compound, symmetry, case, functional, CBM depth below vacuum [eV]
GeMg6Sn2(0 0 1) slab, #71, "top layer Mg2Sn, then Mg2Ge, from the bulk band edges", r2SCAN meta-GGA, 3.71
vlodavetsite (Ca2Al(SO4)2ClF2·4H2O), -, "(1 0 0) surface plane, top layer 2 H (out of O2H2), then O, 2 O (out of O2H2) and 2 H, from the bulk band edges", r2SCAN meta-GGA, 1.42
strontium phosphinate(1 0 0) slab, #15, "top layer 2 H, then P, from the bulk band edges", r2SCAN+rVV10, 0.34
Hf2NiRuSb2(0 0 1) slab, #122, "top layer Ni (out of NiRu), then Hf2Sb2, from the bulk band edges", HSE06 hybrid DFT, 3.45